CoTi6Se2(10-10) surface (P-62m, hexagonal), t_film = 11.9 Å by PBEsol+DMFT -> largest lasting magnetic moment of any d shell in the paramagnetic regime 0.657 Bohr magnetons, largest equal-time local magnetic moment of any d shell 1.755 Bohr magnetons, mass enhancement m*/m 1.446
MnCuCs2Cl6 (I4/mmm, tetragonal), neutral Cl vacancy (V_Cl) (next to 1 Mn), 30-atom host supercell by PBEsol+DMFT -> largest lasting magnetic moment of any d shell in the paramagnetic regime 4.827 Bohr magnetons, largest equal-time local magnetic moment of any d shell 4.844 Bohr magnetons
W13NbTa2 (Amm2, orthorhombic) by PBEsol+DMFT -> largest lasting magnetic moment of any d shell in the paramagnetic regime 0.040 Bohr magnetons, largest equal-time local magnetic moment of any d shell 1.698 Bohr magnetons, mass enhancement m*/m 1.006
MoWO3 (R3c) by PBEsol+DMFT -> largest lasting magnetic moment of any d shell in the paramagnetic regime 0.000 Bohr magnetons, largest equal-time local magnetic moment of any d shell 1.591 Bohr magnetons, mass enhancement m*/m 1.065